Simulation summary

ordered Mg2Si0.5Ge0.5 (space group P4/mmm) by DFT-PBE → lowest optical phonon at the zone centre (negative if imaginary) 135.4 cm⁻¹
ordered Zr0.5Hf0.5O2 (space group P-4m2), (001) in-plane biaxial strain of +2%, no out-of-plane cell relaxation by PET-OMat-S (machine-learned potential) → lowest optical phonon at the zone centre (negative if imaginary) -30.47 cm⁻¹
alpha-GeTe (space group R3m), -2.4% biaxial strain in the (10-10) plane by DFT-PBE → lowest optical phonon at the zone centre (negative if imaginary) 74.13 cm⁻¹
RuNbO4 (space group Cmmm) by MACE-MPA-0 (machine-learned potential) → lowest optical phonon at the zone centre (negative if imaginary) -98.80 cm⁻¹
In1 La1 S3 (space group P3m1) by DFT-PBE → lowest optical phonon at the zone centre (negative if imaginary) 11.07 cm⁻¹, mean electronic relative permittivity 6.464
γ-CuCl, uniaxial [110] strain of +4.5% by DFT-PBE → lowest optical phonon at the zone centre (negative if imaginary) 115.3 cm⁻¹
ordered SnS0.5Se0.25Te0.25 (space group I-4m2) by MACE-MPA-0 (machine-learned potential) → lowest optical phonon at the zone centre (negative if imaginary) -95.17 cm⁻¹
Pb2ZrSnO6 (space group P4/mmm) by SevenNet-l3i5 (machine-learned potential) → lowest optical phonon at the zone centre (negative if imaginary) -117.4 cm⁻¹
ordered In0.75Al0.25As (space group Cm) by DFT-PBEsol → lowest optical phonon at the zone centre (negative if imaginary) 39.50 cm⁻¹
Al2 Mg1 O6 Sn1 (space group R32) by MACE-MPA-0 (machine-learned potential) → lowest optical phonon at the zone centre (negative if imaginary) -223.2 cm⁻¹
rhombohedral KNbO3 by DFT-PBE → lowest optical phonon at the zone centre (negative if imaginary) 173.7 cm⁻¹, mean electronic relative permittivity 5.122, long-wavelength refractive index (mean over directions) 2.263, birefringence (extraordinary less ordinary index) -0.125; vs lab value: KNbO3 (Amm2): electronic permittivity = 4.5 (single crystal, at 1060 nm, square of refractive index at 1.06 um), refractive index = 2.3, size of the birefringence = 0.1478 (single crystal)
Ag1 Cu3 O1 S1 (space group R3m) by PBE+U+D3 → lowest optical phonon at the zone centre (negative if imaginary) 52.12 cm⁻¹